DFT results

[TASK] interstitial H near the interface of amorphous HfO2 on amorphous SiO2, 0.5 Å into the amorphous SiO2 from interface 2, bonded to 1 O at charge +1, bonded to 1 Si at charge -1 (remark: one site in one model; a metastable level in HSE06; the H stays a proton, with its electrons on the stack's own atoms; the same calculation in HSE06 missed its lab check): 0/-1 CTL referenced to the VBM of amorphous HfO₂ = 1.93 eV